DFT results

Calculations on aqueous [In(C2H8N2)3]³⁺ (octahedral, singlet, ligand bound by 6 amine N; ligand, in any protonation state: ethylenediamine) with B3LYP-D4/C-PCM with no outer waters yield a distance from the most positive H to its bonded N atom of 1.023 Å, a zero-point vibrational energy (ZPVE) of 908.0 kJ mol⁻¹ and a CN(In) of 6.